Task: estimate the GGA-PBEsol result for the band of the Si-O stretch of OH bonded to Si (mixed with the bend of OH bonded to Si; the higher in wavenumber of 2 such; one mode per cell) at the reacting site before the step O-H* + O-Ru(C5H5)* → (O)2Ru* + CpH (earlier: RuCp2 binds at O-H and loses Cp as CpH) on a-SiO2 terminated by OH at an areal density of 4.1 nm⁻² (computational cell 1.5 nm² in area) (remark: one small patch, and a learned potential made the glass).
Answer: mean length of the stretching bonds 1.602 Å